{"formula": "monoclinic In2Ga2Hf5O16(60-1)", "sg": "C2/m", "xc": "r2SCAN", "surface energy γ [J m⁻²]": 1.02}
{"formula": "cubic CdHfF6", "sg": "Fm-3m", "xc": "HSE06 with spin-orbit coupling where it matters, at 300 K", "conduction-band DOS effective mass from HSE06 [m_e]": 0.62}
{"formula": "rhombohedral KNb3O6(SeO3)2(0001)", "sg": "R32", "xc": "r2SCAN", "surface energy γ [J m⁻²]": 0.23}
{"formula": "clinopyroxene CaMnSi2O6", "xc": "r2SCAN+U", "formation energy per atom [eV/atom]": -3.04, "expt.": "formation enthalpy -2947.2 kJ/mol, or -3.0546 eV/atom (clinopyroxene, 298 K)"}